Calculated properties

We ran GGA-PBEsol on ordered BeSn0.5Ge0.5As2 (I-4, #82) and found that its elastic constant C13 is 47.02 GPa, its elastic constant C33 is 117.5 GPa, its elastic constant C44 is 57.63 GPa, its Poisson's ratio (Hill average) is 0.227, its longitudinal speed of sound in a polycrystal is 5.122 km/s and its transverse speed of sound in a polycrystal is 3.043 km/s. When AgCu (R-3m, #166) is calculated with GGA-PBEsol, the elastic constant C13 is 95.20 GPa, the elastic constant C33 is 217.9 GPa, the elastic constant C44 is 39.44 GPa, the Drude plasma energy (mean over directions) is 8.900 eV, the Drude plasma energy (in the basal plane) is 8.959 eV and the Drude plasma energy (along c) is 8.781 eV. When ordered In0.2Ga0.8N (R3m, #160) is calculated with GGA-PBEsol, the elastic constant C13 is 87.91 GPa, the elastic constant C33 is 365.0 GPa, the elastic constant C44 is 73.35 GPa, the Poisson's ratio (Hill average) is 0.282, the Vickers hardness (empirical estimate) is 13.32 GPa and the longitudinal speed of sound in a polycrystal is 6.771 km/s. When CdTiBr6 (R-3, #148) is calculated with GGA-PBEsol, the elastic constant C13 is 17.45 GPa, the elastic constant C33 is 53.10 GPa, the elastic constant C44 is 15.16 GPa, the Poisson's ratio (Hill average) is 0.261, the longitudinal speed of sound in a polycrystal is 3.016 km/s and the transverse speed of sound in a polycrystal is 1.716 km/s. When NbAuAl2 (P4/mmm) is calculated with HSE06 hybrid DFT, the elastic constant C13 is 100.5 GPa, the elastic constant C33 is 238.2 GPa, the elastic constant C44 is 68.93 GPa, the Poisson's ratio (Hill average) is 0.288, the longitudinal speed of sound in a polycrystal is 5.370 km/s and the transverse speed of sound in a polycrystal is 2.928 km/s. We ran GGA-PBEsol on AgCuMgSiSe4 (I-4) and found that its elastic constant C13 is 52.99 GPa, its elastic constant C33 is 73.38 GPa, its elastic constant C44 is 26.05 GPa, its Poisson's ratio (Hill average) is 0.361, its longitudinal speed of sound in a polycrystal is 4.239 km/s and its transverse speed of sound in a polycrystal is 1.977 km/s. We ran DFT-LDA on ordered TiPtGe0.5Sn0.5 (R3m, #160) and found that its elastic constant C13 is 116.0 GPa, its elastic constant C33 is 273.5 GPa, its elastic constant C44 is 58.24 GPa, its Poisson's ratio (Hill average) is 0.331, its longitudinal speed of sound in a polycrystal is 4.923 km/s and its transverse speed of sound in a polycrystal is 2.475 km/s. We ran r2SCAN meta-GGA on MoIr2Al (P4/mmm, #123) and found that its elastic constant C13 is 204.2 GPa, its elastic constant C33 is 435.3 GPa, its elastic constant C44 is 201.1 GPa, its Poisson's ratio (Hill average) is 0.252, its longitudinal speed of sound in a polycrystal is 5.913 km/s and its transverse speed of sound in a polycrystal is 3.405 km/s.